Calculated properties

compound, symmetry, case, functional, remark, result
Nb3Co3Ge2Si, P-62m, -, mBEEF, -, net magnetization 0.2 μB per atom
Mg2CoCuN2, Pmmm, -, vdW-DF2, -, net magnetization 0.0 μB per atom
LaY4, I4/m, -, HSE06, -, calculated bandgap energy 0.0 eV
GdAg2In, Fm-3m, -, HSE06, -, calculated bandgap energy 0.0 eV
ordered Mg3Si0.5Ge1.5, Cm, -, TASK, -, density of states within about 0.4 eV of the Fermi energy 0.242 states/eV per atom
InB3AsSb3, Pmm2, -, PET-MAD-S 1.6 (machine-learned potential), -, V/N 21 A^3/atom
Y3Pd2In7, R-3m, -, r2SCAN, -, ΔEf -0.6 eV per atom
ordered Ba2.5Sr0.5LaIn4, I4/mmm, "+2% biaxial strain in the (100) plane, other dimensions held", r2SCAN, -, density of states within about 0.4 eV of the Fermi energy 0.647 states/eV per atom; energy relative to the unstrained structure 6.659 meV per atom; half-trace of the in-plane stress tensor (compression negative) 1.415 GPa
Mg2HfGeO6, R3, R3 order with 23% unlike pairs, SCAN, -, calculated bandgap energy 4.2 eV
KCdCO3H, P-6m2, -, SCAN, -, electron effective mass m* 0.36 m₀
MgMnCu4Al2, P4/mmm, -, PBEsol, not the ground state, V/N 13 A^3/atom
ordered K0.5Li0.5NbO3, Amm2, -, r2SCAN, -, V/N 13 A^3/atom
Sr2TeSeV4O16, C2/m, -, HSE06, -, calculated lowest direct bandgap 2.515 eV
Ba3MoO6, C2/m, -, SCAN+rVV10, -, electron effective mass m* 0.84 m₀
TaW6Al, P4/mmm, -, EAM (force field), without LO-TO splitting, ω_max(Γ) 300 cm⁻¹
Mg2ZrAu, I4/mmm, -, LDA, -, calculated bandgap energy 0.0 eV
Mn2FeCo4Ni5, Pmm2, -, MEAM (force field), without LO-TO splitting, ω_max(Γ) 298 cm⁻¹
Al3In3Se2S4, P1, -, PET-OMAD-S (machine-learned potential), -, lowest zone-center optical phonon frequency (negative if imaginary) 23.37 cm⁻¹
CaAgGa3, I4mm, -, PET-OMat-S (machine-learned potential), without LO-TO splitting, ω_max(Γ) 205 cm⁻¹
CaNi2O3, Pmmn, on the lattice of CaCu2O3, HSE06, -, largest local magnetic moment (spin contribution) 0.031 Bohr magnetons
In4GaSb4As, I-4m2, -, MACE-MPA-0 (machine-learned potential), -, elastic constant C44 27.67 GPa; isotropic Poisson ratio (VRH) 0.310; Vickers hardness HV from an empirical formula 2.934 GPa; longitudinal sound speed in the polycrystalline material 3.611 km/s; polycrystalline shear wave velocity 1.895 km/s; elastic Debye temperature θD 195.8 K
BaPt4Ag, F-43m, -, PBEsol, -, isotropic Poisson ratio (VRH) 0.355; longitudinal sound speed in the polycrystalline material 3.773 km/s; polycrystalline shear wave velocity 1.788 km/s; elastic Debye temperature θD 225.4 K
BaScTe2F, P4/mmm, -, HSE06, -, calculated lowest direct bandgap 0.955 eV
NiCuAl4, P3m1, -, MS-B86bl, -, ΔEf -0.2 eV per atom